Computed values

crystal	theory	remark	migration barrier of the pair of substitutional Nb and a vacancy on Mo sites (along [-111]) [eV]	migration barrier of the pair of substitutional Nb and a vacancy on Mo sites (along [1-45]) [eV]	migration barrier of the Nb interstitial or interstitialcy (along [-111]) [eV]
Nb diffusion along the Σ7 (321)[-111] symmetric tilt grain boundary in bcc Mo	r²SCAN	this method missed its lab check	1.91	2.28	1.45